{"compound": "a Si vacancy with added H near the interface of SiO2 on the polar faces of 4H-SiC", "system": "0.7 Å into the 4H-SiC from interface 1, the Si face, (0001), of 4H-SiC against SiO2", "method": "DFT-HSE06", "remark": "one site in one model; includes a wider rearrangement of the stack; a broken-symmetry spin state; this method missed its lab check", "(0/-1) charge transition level above the VBM of 4H-SiC [eV]": 1.77}